Sc3In2Al2N7 in R3m by r2SCAN → lattice constant a 3.132 Å, lattice constant c 53.59 Å